## Si2CSn (Fmm2)
r2SCAN results
longest distance from C to its first shell of neighbours: 1.918 Å

## LiC (Immm), -0.8% isotropic strain within the (001) plane
PBEsol results
longest distance from C to its first shell of neighbours: 1.258 Å
strain normal to the (001) plane: 0.286 %